Calculated properties

When the etch step (*Si)2(*SiF)Si• + COF2(g) → (*Si)2(*SiF)SiF + COF(g) (the dangling bond taking F from COF2) on Si(100)-(2×1):F with one F on each dimer atom (1.18 nm² cell) is calculated with HSE06-D3(BJ)//r²SCAN+rVV10 with a CCSD(T) cluster correction (remark: not checked against measurements), the adsorption energy before reaction (negative if bound) is -0.35 eV, the reaction energy (from the separated reactants to the separated products) is -0.47 eV, the reaction energy (from the separated reactants to the adsorbed products, before desorption) is -0.77 eV and the desorption energy of the gaseous product is 0.30 eV.